| Crystal | Case | Method | Remark | Result |
|---|---|---|---|---|
| InGaZnO₄ with an amorphous structure | O atom (bonded to 3 In and 1 Ga at 1.93 to 2.26 Å), undefected host, quenched structure no. 8 | LAK on r2SCAN geometries | such values missed their lab check; a learned potential made the glass | oxygen-17 quadrupolar coupling C_Q -2.07 MHz |
| amorphous In-Ga-Zn oxide (In:Ga:Zn = 2:1:3) | O atom (bonded to 1 Ga and 3 Zn; to 1 In and 3 Zn without the defect; 1.70 Å from the defect) at an O vacancy (charge 0; the missing O was bonded to 1 In, 1 Ga and 2 Zn; nearest metals Zn at 1.7 Å, In at 1.7 Å, Ga at 2.0 Å, Zn at 2.4 Å and Zn at 3.5 Å) | HSE06 on r2SCAN geometries | such values missed their lab check; a learned potential made the glass; it may ionize in a larger cell; includes a lasting rearrangement of the glass | oxygen-17 quadrupolar coupling C_Q -1.49 MHz |
| amorphous In-Ga-Zn-O (In:Ga:Zn = 3:1:2) | O atom (bonded to 1 Ga and 3 Zn; 3.64 Å from the defect) at an O vacancy (charge 0; the missing O was bonded to 2 In and 1 Ga; nearest metals Ga at 1.5 Å, In at 1.8 Å, In at 2.5 Å, Ga at 3.4 Å and Zn at 3.5 Å) | HSE06 on r2SCAN geometries | such values missed their lab check; a learned potential made the glass | oxygen-17 quadrupolar coupling C_Q 0.93 MHz |
| amorphous In-Ga-Zn oxide (In:Ga:Zn = 2:1:2) | O atom (bonded to 1 In, 1 Ga and 2 Zn at 1.86 to 2.19 Å), defect-free, quenched sample 3 | r2SCAN with semicore states | such values missed their lab check; a learned potential made the glass | oxygen-17 quadrupolar coupling C_Q 2.71 MHz |
| amorphous In-Ga-Zn-O (In:Ga:Zn = 1:1:4) | O atom (bonded to 1 In, 1 Ga and 1 Zn at 1.88 to 2.12 Å), undefected host, quenched structure no. 4 | HSE06 on r2SCAN geometries | such values missed their lab check; a learned potential made the glass | oxygen-17 quadrupolar coupling C_Q -4.17 MHz |
| amorphous In-Ga-Zn-O (In:Ga:Zn = 3:1:1) | O atom (bonded to 3 In and 1 Ga at 2.13 to 2.27 Å), undefected host, quenched structure no. 2 | HSE06 on r2SCAN geometries | such values missed their lab check; a learned potential made the glass | oxygen-17 quadrupolar coupling C_Q 2.10 MHz |
| amorphous In-Ga-Zn-O (In:Ga:Zn = 1:1:2) | O atom (bonded to 2 In and 2 Zn; 3.99 Å from the defect) at interstitial H (charge +1; as a hydroxyl; nearest metals Ga at 2.4 Å, Zn at 2.5 Å, Ga at 3.2 Å, In at 3.3 Å and In at 3.6 Å) | LAK on r2SCAN geometries | such values missed their lab check; a learned potential made the glass | oxygen-17 quadrupolar coupling C_Q 2.02 MHz |
| amorphous In-Ga-Zn-O (In:Ga:Zn = 1:3:2) | O atom (bonded to 3 Ga; 3.72 Å from the defect) at an O vacancy (charge 0; the missing O was bonded to 1 In and 2 Ga; nearest metals Ga at 1.5 Å, Ga at 1.6 Å, In at 2.7 Å, Zn at 3.3 Å and In at 3.5 Å) | LAK on r2SCAN geometries | such values missed their lab check; a learned potential made the glass | oxygen-17 quadrupolar coupling C_Q 4.79 MHz |
| amorphous In-Ga-Zn-O (In:Ga:Zn = 2:2:1) | O atom (bonded to 1 In, 1 Ga and 1 Zn at 1.86 to 2.19 Å), undefected host, quenched structure no. 8 | r2SCAN with semicore states | such values missed their lab check; a learned potential made the glass | oxygen-17 quadrupolar coupling C_Q 5.94 MHz |
| amorphous In-Ga-Zn-O (In:Ga:Zn = 4:2:3) | O atom (bonded to 3 In and 1 Ga at 1.89 to 2.36 Å), undefected host, quenched structure no. 1 | LAK on r2SCAN geometries | such values missed their lab check; a learned potential made the glass | oxygen-17 quadrupolar coupling C_Q 1.49 MHz |
| amorphous In-Ga-Zn-O (In:Ga:Zn = 5:1:6) | O atom (bonded to 3 In and 1 Ga; to 2 In and 1 Ga without the defect; 3.19 Å from the defect) at an O vacancy (charge +2; the missing O was bonded to 1 In, 1 Ga and 1 Zn; nearest metals Zn at 2.4 Å, Ga at 2.7 Å, In at 2.8 Å, Zn at 3.2 Å and Zn at 3.3 Å) | DFT (r2SCAN) | such values missed their lab check; a learned potential made the glass | oxygen-17 quadrupolar coupling C_Q 4.38 MHz; quadrupole asymmetry parameter η 0.56 |